{"formula": "Mg4Hf4Cu3AgZn4", "sg": "P-43m", "xc": "r²SCAN", "mass density [g/cm^3]": 8.546, "avg. NN distance rNN [Å]": 2.757, "a-axis length [Å]": 6.435, "mean interatomic distance between copper and its 8 nearest neighbouring atoms [Å]": 2.772, "mean interatomic distance between silver and its 8 nearest neighbouring atoms [Å]": 2.831}
{"formula": "monoclinic SrCaW2O8", "sg": "P2, monoclinic", "xc": "PBEsol", "mass density [g/cm^3]": 6.537, "avg. NN distance rNN [Å]": 1.930, "a-axis length [Å]": 5.251, "b [Å]": 5.737, "c-axis length [Å]": 5.277, "lattice angle β of the conventional cell [deg]": 95.05}
{"formula": "orthorhombic MgTiOs2", "sg": "Cmmm, orthorhombic", "xc": "r²SCAN", "mass density [g/cm^3]": 12.68, "avg. NN distance rNN [Å]": 2.656, "mean interatomic distance between titanium and its 8 nearest neighbouring atoms [Å]": 2.633}
{"formula": "monoclinic CePd2In8", "sg": "C2/m, monoclinic", "xc": "PBEsol", "mass density [g/cm^3]": 8.508, "avg. NN distance rNN [Å]": 2.762, "a-axis length [Å]": 12.69, "b [Å]": 4.818, "c-axis length [Å]": 9.461, "lattice angle β of the conventional cell [deg]": 120.9}
{"formula": "orthorhombic Ta3WAl12", "sg": "Immm, orthorhombic", "xc": "r²SCAN", "mass density [g/cm^3]": 7.073, "avg. NN distance rNN [Å]": 2.698, "a-axis length [Å]": 5.406, "b [Å]": 8.435, "c-axis length [Å]": 10.82, "mean interatomic distance between tantalum and its 12 nearest neighbouring atoms [Å]": 2.801}
{"formula": "tetragonal PbCl2F", "sg": "I4/mmm, tetragonal", "xc": "HSE06", "mass density [g/cm^3]": 3.785, "avg. NN distance rNN [Å]": 2.345, "a-axis length [Å]": 7.614, "c-axis length [Å]": 8.993, "average nearest-neighbor distance for fluorine atoms [Å]": 2.135, "average nearest-neighbor distance for chlorine atoms [Å]": 2.498}
{"formula": "Ti3N4", "sg": "Pnma", "xc": "HSE06", "mass density [g/cm^3]": 4.818, "avg. NN distance rNN [Å]": 1.968, "a-axis length [Å]": 9.278, "b [Å]": 2.987, "c-axis length [Å]": 9.931, "mean interatomic distance between titanium and its 6 nearest neighbouring atoms [Å]": 2.074}
{"formula": "rhombohedral TlInZrBr6", "sg": "R3, rhombohedral", "xc": "r2SCAN+rVV10", "mass density [g/cm^3]": 5.151, "avg. NN distance rNN [Å]": 2.781, "a-axis length [Å]": 7.484, "c-axis length [Å]": 17.74, "mean interatomic distance between thallium and its 9 nearest neighbouring atoms [Å]": 3.567, "mean interatomic distance between indium and its 9 nearest neighbouring atoms [Å]": 3.573}